With LDA, we obtain for Bi2O2BrCl (Imma, #74) (remark: doubtful: it includes the strain energy of another functional's geometry) a mixing enthalpy with respect to P4/nmm BiOBr and P4/nmm BiOCl of 5.272 meV atom⁻¹.